DFT results

Q: What does optB86b-vdW give for LiIn₂BiI₆ (space group R3, no. 146)?
A: The calculated energy gap is 1.7 eV.